Calculated properties

* Sr4Ag3Ga (Pmm2, no. 25): DFT-r2SCAN unscreened plasma frequency 3.05 eV, RMS Fermi velocity 4.04 ×10⁵ m/s, ρλ 24.0 ×10⁻¹⁶ Ω m², lowest plasma frequency ωp 2.33 eV, max. plasma freq. 3.45 eV, ρ0λ along the best axis 19.4 ×10⁻¹⁶ Ω m²
* Y3Co2In (P4/mmm, no. 123): DFT-r2SCAN unscreened plasma frequency 3.75 eV, RMS Fermi velocity 5.16 ×10⁵ m/s, ρλ 19.6 ×10⁻¹⁶ Ω m², lowest plasma frequency ωp 3.13 eV, max. plasma freq. 4.02 eV, ρ0λ along the best axis 16.7 ×10⁻¹⁶ Ω m²